| formula | space group | case | theory | result |
|---|---|---|---|---|
| ZnSe2O5 (zinc diselenite) | C2/c | (11-1) slab, top layer O, then Se | r²SCAN | out-of-plane displacement of outer oxygen atoms (positive away from the slab centre) -0.14 Å |
| silver subfluoride (Ag2F) | P-3m1 | (01-11) slab, top layer Ag2F, then Ag2F | r²SCAN | out-of-plane displacement of outer silver atoms (positive away from the slab centre) -0.02 Å; out-of-plane displacement of outer fluorine atoms (positive away from the slab centre) 0.12 Å |